At the r2SCAN+rVV10 level, a free-standing (211) film of 5 cation layers cut from antipolar orthorhombic (Pbca) Hf0.5Zr0.5O2 (indexed on a 10.0 × 5.2 × 5.1 Å cell, Hf and Zr in alternate planes, at +3% biaxial strain, bare) (remark: not checked against measurements; it may have no barrier to the lower form; only metastable) shows an E_surf (mean of both faces, relative to the equally strained crystal) of 1.62 J m⁻², an energy relative to the unstrained bulk monoclinic (P21/c) phase of 577.4 meV per cation, a ΔE above the lowest-energy configuration found for the same film of 34 meV per cation and a vacuum-level difference ΔE_vac between the two sides (absolute value) of 0.08 eV.
At the r2SCAN on r2SCAN+rVV10 geometries level, a free-standing (100) film of 6 cation layers cut from non-polar orthorhombic (Pbcn) ZrO2 (indexed on a 5.0 × 5.6 × 5.2 Å cell, with 1 × (O replaced by 2 F) on each face per 29 Å² cell) (remark: not checked against measurements; the Pbcn crystal isn't quite a minimum) shows an E_surf (mean of both faces, relative to the crystal and free HF and H2O at 0 K) of 0.36 J m⁻², an energy above the monoclinic bulk (space group P21/c), with HF and H2O referenced to the free molecules at 0 K of 235.8 meV per cation and a vacuum-level difference ΔE_vac between the two sides (absolute value) of 0.02 eV.
At the PBEsol on r2SCAN+rVV10 geometries level, a slab model of the orthorhombic Pbcn HfO2 (101) surface (free-standing, 8 cation layers) (indexed on a 4.9 × 5.7 × 5.2 Å cell, with 2 H2O taken up on each face per 41 Å² cell) (remark: the same calculation in r2SCAN+rVV10 missed its lab check) shows an E_surf (mean of both faces, relative to the crystal and free H2O at 0 K) of 0.29 J m⁻².